Computed values

scandium and phosphorus co-doped tetragonal-phase HfO2 (P42/nmc), at 3.12% and 3.12% of cation sites, respectively, fully relaxed Hf30ScPO64 supercell, one special quasi-random structure / r2SCAN+rVV10 / mean Bader net atomic charge on scandium 2.14 e / mean Bader net atomic charge on hafnium 2.74 e / mean Bader net atomic charge on phosphorus 3.87 e / mean Bader net atomic charge on oxygen -1.38 e
antipolar Pbca HfO2:Sr (Sr on 6.25% of cation sites, compensating O vacancies on 3.12% of O sites), adjacent cation planes normal to c of the polar phase filled with dopant in turn, no external stress, supercell composition Hf30Sr2O62 / LDA (remark: not checked against measurements) / ΔE vs. Pca2_1 -9.4 meV per formula unit
bare Ir(111) surface, N atom (bonded to O and Co) of intact adsorbed Co(CO)3(NO), at a coverage of 0.98/nm² / RPBE ΔSCF on r2SCAN+rVV10 geometries (remark: its lab check passed, but had no case like this; at best metastable, as a reacted form is lower) / N 1s BE (vs. EF, one-point calibration to experiment) 400.29 eV
the reaction HfH(NH)* → Hf(NH)* + H* on Hf/N-terminated HfN(100) / rev-vdW-DF2 / breaking Hf-H bond distance at the TS 3.95 angstrom / abs(ν_imag) at the TS, rigid slab 178 cm-1 / q_ads(TS), net Bader charge -0.76 e / ZPE correction to Ea,fwd -0.07 eV